First-principles data

formula & symmetry & case & method & result \\
\hline
BiZn32Ta15O72 & P3 & - & r2SCAN & heat of formation -2.23 eV/atom \\
silver zinc indium sulfide AgZn$_2$InS$_4$ & I$\bar{4}$ & (101)-oriented surface & r2SCAN+rVV10 & surface energy 0.81 J/m^2 \\